Simulation summary

Task: estimate the r²SCAN on r²SCAN+rVV10 geometries result for an N atom (bonded to H and 2 C, and to Ga of the surface; donating an H bond to O) of intact adsorbed HNMe2 on a-InGaZnO$_{4}$ functionalized with OH at 6.9 groups/nm² (coverage 0.86 per nm²) (remark: one small patch, and a learned potential made the glass; the surface is metastable, as it has a lower form).
Answer: Bader charge of N (ground state) -1.20 e, Bader charge of N (with the core hole, counting its charge) -1.22 e and adsorbate's gain of Bader electrons with the core hole (which overstates the charge transfer) 0.21

Q: What does optB88-vdW//r²SCAN+rVV10 give for benzaldehyde adsorbed on methylated amorphous SiO$_{2}$ with 2.8 Si-CH$_{3}$/nm² and 1.4 OH/nm² (model of SiOCH) (1.45 nm² cell) (remark: not checked against measurements; a lower, reacted state exists; one patch of a glass that a learned potential made; the slab may have a lower form)?
A: The molecular adsorption energy (negative if bound) is -1.01 eV.